DFT results

1. Ga₃Hg₈Cu₄AgS₁₆ (I4̄, No. 82): DFT-r2SCAN ΔH_f -0.4 eV per atom
2. magnesium tantalum nitride (Mg₅Ta₃N₈) (R3̄m, No. 166): DFT-PBEsol ΔH_f -1.2 eV per atom